At the r²SCAN level, indium at the carbon position in Si2CN4 (Aea2, No. 41) shows a shortest In–N bond length, q = +2 of 2.07 Å, a distance of the In atom from the lattice site, charge +2 of 2.07 Å, a shortest In–N bond length, q = +1 of 1.96 Å, a distance of the In atom from the lattice site, charge +1 of 1.59 Å, a shortest In–N bond length, q = 0 of 1.98 Å and a distance of the In atom from the lattice site, charge 0 of 1.28 Å.